{"formula": "Y₄RhAl₁₂ intermetallic", "sg": "Im3̄m", "xc": "r2SCAN", "states at the Fermi level [per eV per atom]": 0.27}
{"formula": "rubidium cerium plutonium selenide (Rb₄Ce₃PuSe₈)", "sg": "R3̄m", "xc": "r2SCAN+rVV10", "sizes of spin moments (with spin-orbit coupling, Ce) [μB]": 1.00, "sizes of spin moments (with spin-orbit coupling, Pu) [μB]": 4.66, "net spin moment (with spin-orbit coupling) [μB per formula unit]": 5.84}
{"formula": "C₁₀H₆N₄O₄S₂", "sg": "P2₁/c", "xc": "r2SCAN+rVV10 shifted to the HSE06 gap", "refractive index at long wavelengths": 2.14, "electronic permittivity": 4.56, "refractive index at 589 nm": 2.89, "birefringence at long wavelengths": 0.480, "birefringence at 589 nm": 1.683, "onset of direct absorption at 1 per μm [eV]": 2.10}
{"formula": "lanthanum palladium silicide (La₃Pd₇Si₄)", "sg": "C2/m", "xc": "r2SCAN", "resistivity times mean free path along worst axis [×10⁻¹⁶ Ω m²]": 38.9}